Calculated properties

compound; case; functional; remark; total chlorine spin population [electrons]; total hydrogen spin population [electrons]; total oxygen spin population [electrons]; total zirconium spin population [electrons]
monoclinic ZrO2; chlorine on the oxygen site paired with interstitial hydrogen, defect charge +1, S = 1/2, O position (3 × Zr, d_avg = 2.09 Å), ~C1 point symmetry; PBEsol on HSE06 geometries; this charge is never the stable one; 0.02; 0.04; 0.28; 0.67